| Formula | Symmetry | Functional | Result |
|---|---|---|---|
| MgRh4In3 | I4/mmm | r²SCAN | ħω_p 4.60 eV; square root of the mean-square Fermi velocity 9.20 ×10⁵ m/s; interconnect figure of merit ρλ 22.9 ×10⁻¹⁶ Ω m²; min. plasma freq. 4.42 eV; maximum plasma energy ħω_p 4.69 eV; figure of merit ρλ along the optimal transport axis 22.1 ×10⁻¹⁶ Ω m² |
| rhombohedral Dy3S8Tl4Tm | R-3m, #166 | r²SCAN+rVV10 shifted to the HSE06 gap | long-wavelength limit of the optical refractive index n_∞ 2.59; optical permittivity ε_opt 6.69; index of refraction at 589 nm 2.76; birefringence Δn at long wavelengths 0.083; Δn at 589 nm 0.103; photon energy hν at the 1 per micron onset of direct absorption 3.27 eV |
| Rb2WCl2F4 | C2/m | r²SCAN+U | principal EFG component V_zz at the Rb site 2.94 ×10²¹ V/m²; Rb-site field-gradient asymmetry parameter 0.99; magnitude of e²qQ/h at the Rb site 9.51 MHz; highest-frequency Rb NQR line 5.47 MHz; principal EFG component V_zz at the W site 9.47 ×10²¹ V/m²; W-site field-gradient asymmetry parameter 0.39 |
| monoclinic In4IrS2 | C2/m, #12 | r²SCAN+rVV10 | real relative permittivity (n² − k²) at 633 nm 5.6; ε_2 at 633 nm 7.0 |
| tetragonal CoGa2Ir | P4/mmm, #123 | r²SCAN | D(E_F) with spin-orbit interaction 0.28 per eV per atom |
| monoclinic AmC2LiN4 | P2_1/m, #11 | r²SCAN shifted to the HSE06 gap | n_b(589 nm) 2.22; n(589 nm) at 22° from c 2.57; n (λ = 589 nm, E at 11° to a) 2.71 |
| rhombohedral Cl6GaLiPb2 | R3, #146 | r²SCAN shifted to the HSE06 gap with spin–orbit coupling | photon energy hν at the 1 per micron onset of direct absorption 3.04 eV; computed onset energy in excess of the band gap E_g 0.22 eV; photon energy hν at the 10 per micron onset of direct absorption 3.91 eV; coefficient of direct absorption for 589 nm light 0.00 per μm; ideal PCE at 0.5 μm absorber thickness (direct transitions only) 3.6 % |
| HfTi2Nb | P4/mmm | r²SCAN | D(E_F) with spin-orbit interaction 0.93 per eV per atom; atomization energy per atom with SOC 5.39 eV atom⁻¹ |